Computed values

With r2SCAN on r2SCAN+rVV10 geometries, we obtain for reacted SiH2Cl2 (split into ClH2Si (on Ti) and Cl (on Ti)) on clean TiN(100) surface (adsorbed at a surface density of 0.86 × 10¹⁴ per cm²) (remark: other products may be lower) a work function with the adsorbate of 4.26 eV.

Calculations on the adsorbed product of the step InMe3 → InMe2* + Me* on clean Ru(0001) (adsorbed at a surface density of 0.99 × 10¹⁴ per cm²) with r2SCAN on r2SCAN+rVV10 geometries (remark: the product may have lower forms) yield a work function with the adsorbate of 4.55 eV.

With r2SCAN on r2SCAN+rVV10 geometries, we obtain for intact adsorbed HNMe2 on clean RuAl(110) surface (adsorbed at a surface density of 1.00 × 10¹⁴ per cm²) a work function with the adsorbate of 3.79 eV.

With r2SCAN on r2SCAN+rVV10 geometries, we obtain for the adsorbed product of the step SiH2Cl* → SiH2* + Cl* (earlier: SiH2Cl2 dissociates at its bond to Cl) on clean Ir(111) (adsorbed at a surface density of 0.98 × 10¹⁴ per cm²) (remark: one H had left the Si atom beforehand, which the equation doesn't show; the product may have lower forms) a work function with the adsorbate of 4.92 eV.

With r2SCAN on r2SCAN+rVV10 geometries, we obtain for intact adsorbed CO2 on clean Mo(110) (adsorbed at a surface density of 0.89 × 10¹⁴ per cm²) (remark: at best metastable, as a reacted form is lower) a work function with the adsorbate of 4.85 eV.

Calculations on intact adsorbed Hf(OMe)4 on clean W(110) (adsorbed at a surface density of 0.88 × 10¹⁴ per cm²) with r2SCAN on r2SCAN+rVV10 geometries yield a work function with the adsorbate of 3.74 eV.

Calculations on intact adsorbed HCOOH on clean Rh(111) (adsorbed at a surface density of 1.01 × 10¹⁴ per cm²) with r2SCAN on r2SCAN+rVV10 geometries (remark: at best metastable, as a reacted form is lower) yield a work function with the adsorbate of 4.50 eV.

Calculations on intact adsorbed NO2 on clean Cu(111) (adsorbed at a surface density of 1.14 × 10¹⁴ per cm²) with r2SCAN on r2SCAN+rVV10 geometries yield a work function with the adsorbate of 5.30 eV.